| formula | case | functional | remark | isotropic ²⁵Mg hyperfine coupling a [MHz] | axial ²⁵Mg hyperfine coupling b (A∥ = a + 2b) [MHz] |
|---|---|---|---|---|---|
| ZnO | Zn vacancy defect paired with substitutional Mg on the Zn site, charge +1, spin 3/2, about Cs symmetry, nucleus: Mg with 4 O at 1.92 to 1.98 Å, part of the defect, 4.74 Å from the atom with the most spin | HSE06 | the isotropic part lacks core polarization | 0.26 | -0.04 |
| MgO | interstitial H, charge 0, spin 1/2, about Td symmetry, nucleus: Mg with 6 O at 2.06 to 2.11 Å, 3.51 Å from the atom with the most spin, mean of 12 alike | HSE06 | this charge is never the stable one; the isotropic part lacks core polarization | -0.59 | -0.15 |
| α-quartz SiO<sub>2</sub> | substitutional Mg on the Si site paired with substitutional As on the Si site, charge 0, spin 1/2, about C1 symmetry, nucleus: Mg with 4 O at 1.81 to 1.92 Å, part of the defect, 1.9 Å from the atom with the most spin | PBEsol on HSE06 geometries | HSE06, which gave the structure, may spread the hole too far; the isotropic part lacks core polarization | 3.31 | 0.18 |